{"compound": "ScSeS", "space_group": "P-1, triclinic", "method": "r²SCAN", "E_hull [meV/atom]": 67, "cohesive energy Ec [eV/atom]": 4.87, "mass per unit volume [g cm⁻³]": 4.02}